compound, space group, case, theory, film's refractive index n at 430 nm, film's extinction coefficient k at 430 nm
Zr2TiO3, P-62m, "gap: HSE06, wavelength: 430, period: 100, width: 30, height: 150", "r2SCAN+U, with independent particles", 2.54, 3.02